Simulation summary

At the harmonic transition-state theory on rev-vdW-DF2 level, the reaction CHC* → CH* + C* on Al/Cu-terminated θ-CuAl2(101) (remark: this method missed its lab check on barriers; the surface itself rearranges; the saddle has no imaginary mode on a rigid slab) shows a log10 of the reverse reaction rate per site in s⁻¹ at unit coverages and 300 °C of 6.3.
According to harmonic transition-state theory on rev-vdW-DF2, H* + MoO(OH)Cl2* → H2O* + MoOCl2* on Si-terminated Mo5Si3(110) (remark: this method missed its lab check on barriers; close to its periodic image, so may depend on the cell's size; the barrier may be far too high, as the path may not begin at the reactant's lowest pose; only an estimate, as no saddle converged) has a log10 of the reverse reaction rate per site in s⁻¹ at unit coverages and 300 °C of 4.9.